We ran r2SCAN on Sr5Cr4O9 (space group I-4m2, No. 119) and found that its volumetric mass density is 5.00 g/cm^3, its energy relative to the most stable decomposition products is 76 meV atom⁻¹ and its E_coh per atom is 5.22 eV per atom.
We ran HSEsol on BiCuTeBr2 (space group R3m) and found that its calculated band gap is 1.6 eV.
When Sc3Hf3NiGa2 (space group P-62m) is calculated with PBE, the ΔEf is -0.4 eV per atom.
When Mn2FeO6 (space group P1) is calculated with r2SCAN+U (remark: the magnetic order is undecided), the site magnetic moment (max.) is 3.88 μB, the magnetization is 0.55 T and the energy by which FM order is favored over the best competing order is -7.2 meV per magnetic atom.
We ran PBE force theorem, Monte Carlo on Cr3IrO6F2 (space group Cmmm, No. 65) (transition: Curie) and found that its Curie temperature from the magnetic force theorem is 144 K.
When CrFeAs2 (space group P21/m) is calculated with r2SCAN, the site magnetic moment (max.) is 2.83 μB, the magnetization is 0.00 T, the abs(P(EF)) is 0.0 % and the energy by which FM order is favored over the best competing order is -8 meV per magnetic atom.
When Cs5SeI3 (space group P63/mcm) is calculated with r2SCAN+rVV10, the relative mass loss Δm/m0 for the first I removal step is 33.9 %.
When Ruddlesden-Popper Ba2SnO4 (space group I4/mmm, No. 139) is calculated with r2SCAN+rVV10, the net spin moment is 0.0 μ_B/atom.
When MgCrN2 (space group P63/mmc, No. 194) is calculated with r2SCAN, the net spin moment is 0.0 μ_B/atom.
When RbNi2O4 (space group P21/m, No. 11) is calculated with r2SCAN, the volumetric mass density is 4.82 g/cm^3, the energy relative to the most stable decomposition products is -25 meV atom⁻¹ and the E_coh per atom is 4.32 eV per atom.
We ran HSE06 on K4BeN2 (space group R-3m, No. 166) and found that its calculated band gap is 1.3 eV.
We ran r2SCAN on WMo2Rh6Zn (space group Amm2, No. 38) and found that its B0 is 270 GPa.